Simulation summary

Task: estimate the HSE06-D3(BJ)//r2SCAN+rVV10 result for the etch step (*O)3Si(OH) + HF(g) + H2O(g) → (*O)2SiF(OH) + *OH + H2O(g) (HF breaking the Si-O back bond, with H2O as the proton's relay) on (10-10) α-quartz SiO2 bearing 7.6 vicinal OH groups per nm² (in-plane cell area of 1.31 nm²) (remark: r2SCAN+rVV10 missed its lab check on barriers; a higher saddle may lie on the way).
Answer: activation energy from the adsorbed state 2.14 eV, TS energy relative to isolated reactants 0.79 eV and ΔE‡_rev (adsorbed products → TS) 0.88 eV

Task: estimate the r2SCAN+rVV10 result for the reaction InMe3 → InMe2* + Me* (dissociative adsorption) on bare RuO2(110) surface (surface supercell of 1.18 nm²) (remark: this method missed its lab check on barriers; no saddle was found; r2SCAN+rVV10's magnetism here may be an artefact).
Answer: reaction barrier referenced to the starting point of the path 0.00 eV

Task: estimate the HSE06-D3(BJ)//r2SCAN+rVV10 result for the reaction ZrCl4 → ZrCl3* + Cl* (dissociative adsorption) on clean buckled-dimer Ge(100)-p(2×2) (surface supercell of 1.28 nm²) (remark: r2SCAN+rVV10 missed its lab check on barriers).
Answer: activation energy from the adsorbed state 0.16 eV, E_TS relative to separated reactants -1.26 eV and reverse barrier 0.02 eV

Task: estimate the HSE06-D3(BJ)//r2SCAN+rVV10 with a ωB97M-V cluster correction result for the etch step (*Ge)2(*SiH)Ge• + CF4(g) → (*Ge)2(*SiH)GeF + CF3(g) (the dangling bond taking F from CF4) on Si0.5Ge0.5(100)-(2×1), with one H on each dimer atom (1.22 nm² cell) (remark: r2SCAN+rVV10 missed its lab check on barriers; one random arrangement of the alloy; semilocal DFT tends to lower or remove radicals' barriers).
Answer: activation energy from the adsorbed state 1.96 eV, TS energy relative to isolated reactants 1.82 eV, ΔE‡_rev (adsorbed products → TS) 1.18 eV and maximum energy increase from any state to any later state along the reaction path, counting desorption 1.96 eV